Calculations on ordered Mg0.25Zn0.75O in Amm2, No. 38 (uniaxially strained by -2.4% along [010]) with DFT-PBEsol (remark: doubtful) yield an average ε_∞ of 4.551 and a mean long-wavelength refractive index of 2.133.

Calculations on ordered Ge0.25Si0.75O2 in C2/m, No. 12 (+2% biaxial strain parallel to (100), zero out-of-plane strain) with DFT-PBE yield an average ε_∞ of 3.774 and a mean long-wavelength refractive index of 1.943.

Calculations on InGa5P6 in Cm, No. 8 (under biaxial strain of +1.5% in the (001) plane) with DFT-PBE (remark: doubtful) yield an average ε_∞ of 11.12 and a mean long-wavelength refractive index of 3.335.

Measurements on GaN (F-43m) find an electronic permittivity of 5.35 (zinc blende, single crystal, 300 K). With DFT-PBEsol, we obtain for cubic gallium(III) nitride an average ε_∞ of 6.010.